Simulation summary

intermetallic ZrPd<sub>3</sub>Au<sub>3</sub> (space group P6<sub>3</sub>/m)
functional: r2SCAN
ε′(633 nm): -2.4
ε<sub>2</sub> at 633 nm: 24

intermetallic Ca<sub>2</sub>MgAu<sub>4</sub>Al<sub>3</sub> (space group P-4m2)
functional: r2SCAN
hyperbolic window width: 0.00 eV
mean ε2 over 800–2500 nm (interband only, no Drude term): 45